Computed values

AlInY2 (Amm2) was studied in PET-OMAD-S (machine-learned potential), where its shear modulus (Hill average) equals 26.14 GPa, its Young's modulus (Hill average) equals 68.03 GPa, its Poisson's ratio (Hill average) equals 0.301, its longitudinal speed of sound in a polycrystal equals 4.230 km/s, its transverse speed of sound in a polycrystal equals 2.255 km/s and its elastic Debye temperature equals 253.8 K.
Within SevenNet-l3i5 (machine-learned potential), Sr2LiNSe (P4/mmm) is found to have a shear modulus (Hill average) of 28.64 GPa, a Young's modulus (Hill average) of 71.14 GPa, an elastic constant C11 of 92.41 GPa, an elastic constant C12 of 34.31 GPa, an elastic constant C13 of 19.66 GPa and an elastic constant C33 of 84.09 GPa.
Within PBEsol, MgZnHg2SeTe3 (Pmm2) is found to have a shear modulus (Hill average) of 15.01 GPa, a Young's modulus (Hill average) of 40.39 GPa, a Poisson's ratio (Hill average) of 0.346, a longitudinal speed of sound in a polycrystal of 3.153 km/s, a transverse speed of sound in a polycrystal of 1.531 km/s and an elastic Debye temperature of 163.2 K.
SrBa2As2 (P-3m1) was studied in SOGGA, where its shear modulus (Hill average) equals 14.39 GPa, its Young's modulus (Hill average) equals 37.94 GPa, its elastic constant C11 equals 56.90 GPa, its elastic constant C12 equals 31.13 GPa and its elastic constant C13 equals 21.99 GPa.
Within PBEsol, GeSnSSe (R-3m) is found to have a shear modulus (Hill average) of 39.35 GPa, a Young's modulus (Hill average) of 97.74 GPa, an elastic constant C11 of 111.9 GPa, an elastic constant C12 of 28.21 GPa, an elastic constant C13 of 47.84 GPa and an elastic constant C33 of 96.35 GPa.
Bi2Ga2Cs2O (C2/m) was studied in SevenNet-l3i5 (machine-learned potential), where its shear modulus (Hill average) equals 8.15 GPa, its Young's modulus (Hill average) equals 19.99 GPa, its highest zone-centre vibration of the computed cell equals 615.4 cm⁻¹, its Poisson's ratio (Hill average) equals 0.226, its longitudinal speed of sound in a polycrystal equals 2.043 km/s and its transverse speed of sound in a polycrystal equals 1.216 km/s.
Ba4O3 (P-43m) was studied in PBEsol, where its shear modulus (Hill average) equals 9.92 GPa, its Young's modulus (Hill average) equals 27.19 GPa, its elastic constant C11 equals 43.79 GPa, its elastic constant C12 equals 30.86 GPa, its elastic constant C44 equals 13.21 GPa and its Poisson's ratio (Hill average) equals 0.371.
Within PBEsol, CsKBi2O5 (P1) is found to have a shear modulus (Hill average) of 9.15 GPa, a Young's modulus (Hill average) of 24.69 GPa, a highest zone-centre vibration of the computed cell of 536.6 cm⁻¹, a Poisson's ratio (Hill average) of 0.349, a longitudinal speed of sound in a polycrystal of 2.682 km/s and a transverse speed of sound in a polycrystal of 1.292 km/s.
In3Al2As2NP2 (Cm) was studied in PET-OMAD-S (machine-learned potential), where its shear modulus (Hill average) equals 35.40 GPa, its Young's modulus (Hill average) equals 91.53 GPa, its highest zone-centre vibration of the computed cell equals 668.9 cm⁻¹, its energy of mixing from In3Al2N3P2 and In3Al2As3P2 in the Cm structure equals 0.786 meV/atom, its Poisson's ratio (Hill average) equals 0.293 and its longitudinal speed of sound in a polycrystal equals 5.028 km/s.
Within MACE-MPA-0 (machine-learned potential), Sc3AlN (P63/mmc) is found to have a shear modulus (Hill average) of 43.07 GPa, a Young's modulus (Hill average) of 108.2 GPa, an elastic constant C11 of 166.2 GPa, an elastic constant C12 of 39.46 GPa, an elastic constant C13 of 14.74 GPa and an elastic constant C33 of 197.0 GPa. As measured, Sc3AlN (cubic, Pm-3m) has a Young's modulus of 249 GPa.
Cd3Te2Cl2 (I2_13) was studied in PET-MAD-S 1.6 (machine-learned potential), where its shear modulus (Hill average) equals 6.98 GPa, its Young's modulus (Hill average) equals 17.95 GPa, its elastic constant C11 equals 20.73 GPa, its elastic constant C12 equals 10.65 GPa, its elastic constant C44 equals 8.68 GPa and its Poisson's ratio (Hill average) equals 0.286.
Li3F2Cl (P-3m1) was studied in WC, where its shear modulus (Hill average) equals 21.88 GPa, its Young's modulus (Hill average) equals 56.93 GPa, its elastic constant C11 equals 91.63 GPa, its elastic constant C12 equals 39.07 GPa and its elastic constant C13 equals 20.03 GPa.